Simulation summary

formula & system & functional & remark & Zn 1s BE shift (initial state only) vs. mean Zn BE of the defect-free film [eV] & initial-state Zn 1s core-level binding energy shift relative to the same atom in the defect-free structure [eV] \\
\hline
amorphous InGaZnO4 (a-InGaZnO4) & Zn atom (bonded to 5 O; 3.25 Å from the defect) at interstitial H (charge -1; as H on metal; nearest metals Ga at 1.6 Å, In at 2.1 Å, In at 2.7 Å, Zn at 3.3 Å and In at 3.4 Å) & r2SCAN meta-GGA & not checked against measurements; a learned potential made the glass; usually not the lowest form at this charge; without the cell's charged background, about 0.2 eV higher per unit of positive charge; with the core hole its sign may differ & -0.07 & 0.13 \\